{"compound": "NaBaBi", "space_group": "F-43m", "method": "MGGAC", "remark": "doubtful", "hole effective mass m_h* harmonically averaged over directions [m_e]": 1.142}
{"compound": "Li₂CdGeS₂Te₂", "space_group": "Fmm2", "method": "GGA-PBEsol", "remark": "doubtful", "hole effective mass m_h* harmonically averaged over directions [m_e]": 0.606}